HSE06-D3(BJ)//r²SCAN+rVV10 with a ωB97M-V cluster correction run on bare α-quartz SiO2(0001), closed by siloxane bridges, etch step (*O)4Si + HF(g) + HF(g) → (*O)3SiF + *OH + HF(g) (HF breaking the Si-O back bond, with a second HF as the proton's relay), 1.44 nm² surface cell (remark: r2SCAN+rVV10 missed its lab check on barriers; a higher saddle may lie on the way; a lower path may exist) finished: activation barrier (from the adsorbed state) = 3.04 eV, transition-state energy (relative to the separated reactants) = 2.41 eV, reverse barrier (from the adsorbed products) = 3.11 eV